Simulation summary

| crystal | symmetry | case | method | remark | result |
|---|---|---|---|---|---|
| amorphous In-Zn oxide (In:Zn = 1:5) | - | Zn atom (neighbours O at 1.92, 1.94 and 1.95 Å; H at 1.71 Å; nearest metal Zn at 2.92 Å; 1.71 Å from the defect) at interstitial H (charge -1; as H on metal; nearest metals Zn at 1.7 Å, Zn at 1.7 Å, Zn at 1.7 Å, Zn at 3.3 Å and Zn at 3.4 Å) | r2SCAN ΔSCF | not checked against measurements; a learned potential made the glass; usually not the lowest form at this charge; without the cell's charged background, about 0.2 eV higher per unit of positive charge | Zn 2p binding energy relative to the average for zinc in the defect-free film -0.29 eV |
| amorphous Ga-Zn oxide (Ga:Zn = 1:1) | - | Zn atom (with a share of the trapped electrons; neighbours O at 1.95, 2.04 and 2.34 Å; nearest metal Ga at 2.41 Å; 2.73 Å from the defect) at interstitial H (charge -1; as a hydroxyl; nearest metals Zn at 2.2 Å, Ga at 2.5 Å, Zn at 2.5 Å, Zn at 2.7 Å and Ga at 3.0 Å) | HSE06 ΔSCF on r2SCAN geometries | not checked against measurements; a learned potential made the glass; metals trap two of the electrons; without the cell's charged background, about 0.2 eV higher per unit of positive charge | Zn 2p binding energy relative to the average for zinc in the defect-free film -0.35 eV |
| amorphous In-Ga-Zn oxide (In:Ga:Zn = 1:4:1) | - | Zn atom (neighbours O at 1.92, 1.96 and 2.05 Å; H at 1.83 Å; nearest metal Ga at 2.61 Å; 1.83 Å from the defect) at an O vacancy holding one H (charge -1; as H on metal; the missing O was bonded to 1 In, 1 Ga and 2 Zn; nearest metals Zn at 1.9 Å, Zn at 2.0 Å, Ga at 2.2 Å, In at 2.2 Å and Ga at 3.4 Å) | r2SCAN ΔSCF | not checked against measurements; a learned potential made the glass; metals trap two of the electrons, and in HSE06 such forms are almost never as stable as charge +1; includes a lasting rearrangement of the glass; without the cell's charged background, about 0.2 eV higher per unit of positive charge | Zn 2p binding energy relative to the average for zinc in the defect-free film 0.28 eV |
| a-InGaZnO (In:Ga:Zn = 1:3:6) | - | Zn atom (with a share of the trapped electrons; neighbours O at 2.00, 2.04 and 2.09 Å; nearest metal Ga at 2.37 Å; 5.36 Å from the defect) at an O vacancy holding one H (charge -1; as H on metal; the missing O was bonded to 2 Ga and 2 Zn; nearest metals Zn at 1.8 Å, Zn at 2.2 Å, Ga at 2.7 Å, Ga at 3.1 Å and Ga at 3.4 Å) | LAK ΔSCF on r2SCAN geometries | not checked against measurements; a learned potential made the glass; it may ionize in a larger cell; metals trap two of the electrons, and in HSE06 such forms are almost never as stable as charge +1; without the cell's charged background, about 0.2 eV higher per unit of positive charge | Zn 2p binding energy relative to the average for zinc in the defect-free film -0.13 eV |
| a-Ga-Zn-O (cation ratio Ga:Zn = 2:1) | - | Zn atom (neighbours O at 1.95, 1.97, 2.06 and 2.12 Å; nearest metal Ga at 2.84 Å; 3.94 Å from the defect) at an O vacancy (charge +2; the missing O was bonded to 3 Ga; nearest metals Ga at 2.5 Å, Ga at 3.3 Å, Zn at 3.3 Å, Zn at 3.4 Å and Ga at 3.5 Å) | r2SCAN ΔSCF | not checked against measurements; a learned potential made the glass; includes a lasting rearrangement of the glass; without the cell's charged background, about 0.2 eV higher per unit of positive charge | Zn 2p binding energy relative to the average for zinc in the defect-free film 0.59 eV |
| amorphous In-Ga-Zn oxide (In:Ga:Zn = 2:3:1) | - | Zn atom (neighbours O at 1.89, 1.94, 1.96 and 2.34 Å; nearest metal Ga at 2.89 Å), defect-free, quenched sample 3 | r2SCAN ΔSCF | not checked against measurements; a learned potential made the glass | Zn 2p binding energy relative to the average for zinc in the defect-free film -0.20 eV |
| zinc-blende ZnS | F-43m | Ag on Zn's site next to a vacancy of Zn, charge -1, atom: Zn with 3 S at 2.25 to 2.28 Å, 4.2 Å from the defect | r2SCAN ΔSCF | such values missed their lab check, which had only other elements | EB(Zn 2p) − EB(Zn 2p, perfect crystal) 0.43 eV; initial-state Zn 2p binding-energy shift with respect to the pristine crystal 0.40 eV; screening contribution to the Zn 2p binding-energy shift with respect to the pristine crystal 0.03 eV |
| a-Ga-Zn-O (cation ratio Ga:Zn = 1:5) | - | Zn atom (neighbours O at 1.91, 1.98, 2.01 and 2.10 Å; nearest metal Zn at 2.71 Å; 2.88 Å from the defect) at interstitial H (charge +1; as a hydroxyl; nearest metals Zn at 2.4 Å, Zn at 2.5 Å, Zn at 2.5 Å, Zn at 2.6 Å and Zn at 2.8 Å) | HSE06 ΔSCF on r2SCAN geometries | not checked against measurements; a learned potential made the glass; includes a lasting rearrangement of the glass; without the cell's charged background, about 0.2 eV higher per unit of positive charge | Zn 2p binding energy relative to the average for zinc in the defect-free film 0.18 eV |
| a-In-Zn-O (cation ratio In:Zn = 1:2) | - | Zn atom (with a share of the trapped electrons; neighbours O at 1.88 and 1.95 Å; nearest metal Zn at 2.44 Å; 2.88 Å from the defect) at an O vacancy holding one H (charge -1; as H on metal; the missing O was bonded to 4 Zn; nearest metals Zn at 1.8 Å, Zn at 1.8 Å, Zn at 2.0 Å, Zn at 2.1 Å and Zn at 2.9 Å) | LAK ΔSCF on r2SCAN geometries | not checked against measurements; a learned potential made the glass; it may ionize in a larger cell; metals trap two of the electrons, and in HSE06 such forms are almost never as stable as charge +1; without the cell's charged background, about 0.2 eV higher per unit of positive charge | Zn 2p binding energy relative to the average for zinc in the defect-free film 0.06 eV |
| a-InGaZnO (In:Ga:Zn = 1:3:2) | - | metal atom (of those within 4 Å) whose 1s level changes most at interstitial H (charge +1) | HSE06 ΔSCF on r2SCAN geometries | not checked against measurements; a learned potential made the glass; without the cell's charged background, about 0.2 eV higher per unit of positive charge; some sites include a lasting rearrangement of the glass | Zn 2p core-level shift (CLS) averaged over 15 Zn sites and referenced to the mean Zn binding energy in the defect-free film 0.38 eV; Zn 2p CLS (min. of 15 Zn sites, site BE minus average Zn BE in the defect-free film) -0.04 eV; Zn 2p BE shift vs. the defect-free film's Zn mean (highest of 15 sites occupied by Zn) 0.93 eV |
| a-InGaZnO4 cooled at a rate of 3 × 10¹² K/s | - | Zn atom (neighbours O at 1.96, 2.02 and 2.03 Å; H at 1.61 Å; nearest metal Zn at 2.65 Å; 1.61 Å from the defect) at an O vacancy with one H 2.1 Å away (charge -1; as H on metal; the missing O was bonded to 2 In, 1 Ga and 1 Zn; the metals nearest to the vacant site are In at 1.3 Å, In at 2.1 Å, Ga at 2.3 Å, Zn at 2.7 Å and Ga at 3.4 Å) | r2SCAN ΔSCF | not checked against measurements; a learned potential made the glass; metals trap two of the electrons, and in HSE06 such forms are almost never as stable as charge +1; without the cell's charged background, about 0.2 eV higher per unit of positive charge | Zn 2p binding energy relative to the average for zinc in the defect-free film 0.25 eV |
| amorphous In-Ga-Zn oxide (In:Ga:Zn = 1:1:2) | - | Zn atom (neighbours O at 1.92, 2.12 and 2.13 Å; H at 1.72 Å; nearest metal Zn at 2.97 Å; 1.72 Å from the defect) at an O vacancy with one H 4.3 Å away (charge -1; as H on metal; the missing O was bonded to 2 In and 2 Zn; the metals nearest to the vacant site are In at 1.7 Å, Zn at 1.9 Å, Zn at 2.0 Å, Zn at 2.6 Å and Zn at 3.3 Å) | r2SCAN ΔSCF | not checked against measurements; a learned potential made the glass; it may ionize in a larger cell; metals trap two of the electrons, and in HSE06 such forms are almost never as stable as charge +1; includes a lasting rearrangement of the glass; without the cell's charged background, about 0.2 eV higher per unit of positive charge | Zn 2p binding energy relative to the average for zinc in the defect-free film -0.14 eV |